When Te<sub>Ru</sub> in FeSi-type RuSi (1/16 substitution) is calculated with AM05 (remark: doubtful: it includes the strain energy of another functional's geometry), the substitution energy is 5.11 eV.
We ran PBEsol on Vac<sub>F</sub><sup>0</sup> (site 5 of 5) in VHf<sub>2</sub>NaF<sub>11</sub> (C2/m) (cell size N<sub>atoms</sub> = 30) and found that its net spin moment of the cell is 7 μB and its largest spin moment on one atom is 2.475 μB.
We ran PBEsol on the NiVBaAs<sub>2</sub>(100) surface (I-4m2) (5.9-Å-thick slab) and found that its work function is 3.52 eV.
We ran rMS-RPBEl on Se<sub>Te</sub> (site 1 of 2) in SnY<sub>4</sub>PTe<sub>2</sub> (P2/m) (1/8 substitution) and found that its substitution energy is -0.38 eV.